Computed values

| Formula | System | Method | Remark | Core-level Hf 4f7/2 binding energy (from the vacuum level of the adsorbate-free surface, calibrated to one measured line) [eV] |
|---|---|---|---|---|
| fluorinated monoclinic HfO2(-111), with 18.3 F per nm² | surface Hf atom (bonded to 4 F and 4 O; 2.2 Å below the adsorbate-free surface's top heavy atom) beside intact adsorbed trisilylamine, coverage 0.76 per nm² | PBEsol ΔSCF on r2SCAN+rVV10 geometries | its lab check passed, but had no case like this; the surface is metastable, as it has a lower form; its calibration, in a metal, may not carry over; a bond of the surface opens; less sure for a transition metal in a compound | 24.22 |